- Ru(0001) (clean surface), bis(ethylcyclopentadienyl)ruthenium adsorbed on a full inhibitor layer of butanal (bound by butanal → C4H7O* + ½ H2; 3.8 per nm²), less one molecule per cell,, surface cell area 1.57 nm²: r2SCAN+rVV10 (remark: the inhibitors move aside, over an unknown barrier) minimum interatomic distance between H of the adsorbed molecule and O of the inhibitor layer 2.21 angstrom, precursor Ru height relative to the top of the undisturbed layer (highest heavy atom) 1.0 angstrom, net QTAIM (Bader) charge of the adsorbed species -0.01 e
- non-crystalline SiO₂ with 4.1 surface OH groups per square nanometer, tricarbonyl(1,3-cyclohexadiene)ruthenium adsorbed on a full inhibitor layer of trimethoxy(propyl)silane (bound by Si(nPr)(OMe)3 + H* → SiC5H13O2* + CH4O; 2.8 per nm²), surface cell area 1.45 nm²: r2SCAN+rVV10 (remark: one patch of a glass that a learned potential made; the slab has a lower form) minimum interatomic distance between H of the adsorbed molecule and O of the inhibitor layer 2.51 angstrom, precursor Ru height relative to the top of the undisturbed layer (highest heavy atom) 2.1 angstrom, net QTAIM (Bader) charge of the adsorbed species -0.01 e
- hydroxylated m-ZrO₂(-111) with 4.5 bridging OH/nm², bis(ethylcyclopentadienyl)ruthenium adsorbed on a full inhibitor layer of acetic acid (bound by AcOH + OH* → C2H3O2* + H2O; 4.5 per nm²), surface cell area 1.33 nm²: r2SCAN+rVV10 minimum interatomic distance between H of the adsorbed molecule and O of the inhibitor layer 2.42 angstrom, precursor Ru height relative to the top of the undisturbed layer (highest heavy atom) 2.3 angstrom, net QTAIM (Bader) charge of the adsorbed species 0.02 e
- amorphous TiO2 with 4.1 OH per nm², bis(ethylcyclopentadienyl)ruthenium adsorbed on a full inhibitor layer of acetic acid (bound by AcOH + OH* → C2H3O2* + H2O; 4.1 per nm²), 1.46 nm² cell: r2SCAN+rVV10 (remark: one patch of a glass that a learned potential made) minimum interatomic distance between H of the adsorbed molecule and O of the inhibitor layer 2.40 angstrom, precursor Ru height relative to the top of the undisturbed layer (highest heavy atom) 0.0 angstrom, net QTAIM (Bader) charge of the adsorbed species 0.02 e
- non-crystalline Al₂O₃ with 7.2 surface OH groups per square nanometer, bis(ethylbenzene)molybdenum adsorbed on a full inhibitor layer of butylphosphonic acid (bound by BuPO3H2 + OH* → PC4H10O3* + H2O; 5.4 per nm²), surface cell area 1.11 nm²: r2SCAN+rVV10 (remark: crowded by its periodic images; one patch of a glass that a learned potential made; the reference layer relaxed to a lower form; the slab has a lower form) minimum interatomic distance between H of the adsorbed molecule and O of the inhibitor layer 2.42 angstrom, precursor Mo height relative to the top of the undisturbed layer (highest heavy atom) 0.5 angstrom, net QTAIM (Bader) charge of the adsorbed species 0.02 e